DFT results

With r²SCAN, we obtain for substitutional Ca on the Ru site in CsCl-type ruthenium monosilicide (space group Pm3̄m, No. 221) (substitution level 1/16) a substitution energy E_sub of 4.48 eV. With GGA-PBEsol, we obtain for substitutional Pb on the Sb site in Hf₅GaSb₃ (space group P6₃/mcm, No. 193) (substitution level 1/12) a substitution energy E_sub of 0.93 eV.